First-principles data

formula & symmetry & system & method & result & measured \\
\hline
orthorhombic HfNiH$_3$ & No. 63 & - & r²SCAN & crystallographic density D$_x$ 10.45 g cm⁻³; energy above the lowest-energy combination of other phases -86 meV atom⁻¹; cohesion energy 4.04 eV atom⁻¹; DOS at the Fermi level 0.22 per eV per atom & - \\
orthorhombic Ag$_2$CuF$_6$ & No. 48 & - & r²SCAN & crystallographic density D$_x$ 5.10 g cm⁻³; energy above the lowest-energy combination of other phases 47 meV atom⁻¹; cohesion energy 3.12 eV atom⁻¹ & - \\
tetragonal Cu(OH)Br & No. 139 & - & r²SCAN+rVV10 & crystallographic density D$_x$ 5.32 g cm⁻³; energy above the lowest-energy combination of other phases 251 meV atom⁻¹; cohesion energy 3.21 eV atom⁻¹; DOS at the Fermi level 0.50 per eV per atom & - \\
monoclinic Zn$_2$CrS$_4$ & No. 12 & - & r²SCAN+rVV10 & crystallographic density D$_x$ 3.61 g cm⁻³; energy above the lowest-energy combination of other phases 144 meV atom⁻¹; cohesion energy 3.59 eV atom⁻¹ & - \\
orthorhombic YIn$_3$O$_3$ & No. 36 & - & r²SCAN & crystallographic density D$_x$ 6.17 g cm⁻³; energy above the lowest-energy combination of other phases 49 meV atom⁻¹; cohesion energy 4.83 eV atom⁻¹; DOS at the Fermi level 0.11 per eV per atom & - \\
AlWO5 & P-3 & - & r²SCAN+rVV10 & crystallographic density D$_x$ 6.39 g cm⁻³; energy above the lowest-energy combination of other phases 70 meV atom⁻¹; cohesion energy 6.24 eV atom⁻¹ & - \\
monoclinic La$_5$YGe$_4$ & No. 12 & - & r²SCAN & crystallographic density D$_x$ 6.23 g cm⁻³; energy above the lowest-energy combination of other phases 47 meV atom⁻¹; cohesion energy 4.81 eV atom⁻¹; DOS at the Fermi level 0.53 per eV per atom & - \\
triclinic NaMoRe$_2$O$_6$ & No. 2 & treated as non-magnetic & r²SCAN & crystallographic density D$_x$ 9.14 g cm⁻³; cohesion energy 5.65 eV atom⁻¹ & - \\
orthorhombic BaSrZrO$_4$ & No. 67 & - & r²SCAN & crystallographic density D$_x$ 5.56 g cm⁻³; energy above the lowest-energy combination of other phases 30 meV atom⁻¹; cohesion energy 6.37 eV atom⁻¹ & - \\
Co8Ni5 & R-3m & - & r²SCAN & crystallographic density D$_x$ 8.99 g cm⁻³; energy above the lowest-energy combination of other phases 48 meV atom⁻¹; cohesion energy 4.67 eV atom⁻¹; DOS at the Fermi level 0.56 per eV per atom & - \\
tetragonal Y$_2$Zn$_2$Se$_5$ & No. 119 & - & r²SCAN+rVV10 & crystallographic density D$_x$ 5.04 g cm⁻³; energy above the lowest-energy combination of other phases 143 meV atom⁻¹; cohesion energy 4.28 eV atom⁻¹; DOS at the Fermi level 0.20 per eV per atom & - \\
orthorhombic CoAl$_2$Si & No. 36 & - & r²SCAN & crystallographic density D$_x$ 4.36 g cm⁻³; cohesion energy 4.45 eV atom⁻¹; DOS at the Fermi level 0.305 per eV per atom & - \\
tetragonal chromium monosulfide & No. 131 & - & r²SCAN & crystallographic density D$_x$ 3.46 g cm⁻³; energy above the lowest-energy combination of other phases 109 meV atom⁻¹; cohesion energy 4.01 eV atom⁻¹ & CrS (phase not stated): density 3.97 g/cm³ (powder), cohesive energy 824 kJ/mol (heats of formation) \\
orthorhombic CuFeNbO$_6$ & No. 16 & - & r²SCAN+U & crystallographic density D$_x$ 5.17 g cm⁻³; energy above the lowest-energy combination of other phases 161 meV atom⁻¹ & - \\
tetragonal Cu$_2$ZrGeO$_6$ & No. 139 & - & r²SCAN & crystallographic density D$_x$ 5.21 g cm⁻³; energy above the lowest-energy combination of other phases 361 meV atom⁻¹; cohesion energy 5.07 eV atom⁻¹; DOS at the Fermi level 0.39 per eV per atom & - \\
trigonal BAsO$_3$Se & No. 144 & - & r²SCAN+rVV10 & crystallographic density D$_x$ 3.37 g cm⁻³; energy above the lowest-energy combination of other phases 59 meV atom⁻¹; cohesion energy 4.99 eV atom⁻¹ & - \\
Y2MoFe3 & R-3m & - & r²SCAN & crystallographic density D$_x$ 7.00 g cm⁻³; energy above the lowest-energy combination of other phases 106 meV atom⁻¹; cohesion energy 4.55 eV atom⁻¹; DOS at the Fermi level 0.90 per eV per atom & - \\
monoclinic CoHf$_2$O$_5$ & No. 11 & - & r²SCAN+U & crystallographic density D$_x$ 8.94 g cm⁻³; energy above the lowest-energy combination of other phases 28 meV atom⁻¹ & - \\
tetragonal RaAg$_2$Au$_4$ & No. 136 & - & r²SCAN & crystallographic density D$_x$ 13.18 g cm⁻³; energy above the lowest-energy combination of other phases 96 meV atom⁻¹; cohesion energy 3.26 eV atom⁻¹; DOS at the Fermi level 0.30 per eV per atom & - \\
NiCrO3 & P-1 & - & r²SCAN+U & crystallographic density D$_x$ 5.50 g cm⁻³ & - \\
Ta2VN5 & P-1 & - & r²SCAN & crystallographic density D$_x$ 8.12 g cm⁻³; cohesion energy 6.63 eV atom⁻¹ & - \\
monoclinic Ba$_5$CAs$_2$ & No. 5 & - & r²SCAN & crystallographic density D$_x$ 4.46 g cm⁻³; energy above the lowest-energy combination of other phases 31 meV atom⁻¹; cohesion energy 3.79 eV atom⁻¹; DOS at the Fermi level 0.26 per eV per atom & - \\
chalcopyrite copper aluminium diselenide & - & - & r²SCAN & crystallographic density D$_x$ 4.77 g cm⁻³; energy above the lowest-energy combination of other phases -37 meV atom⁻¹; cohesion energy 3.89 eV atom⁻¹ & density 4.7 g/cm³ (chalcopyrite) \\
orthorhombic Be$_9$BO$_9$N & No. 25 & - & r²SCAN & crystallographic density D$_x$ 3.08 g cm⁻³; energy above the lowest-energy combination of other phases 64 meV atom⁻¹; cohesion energy 6.29 eV atom⁻¹ & - \\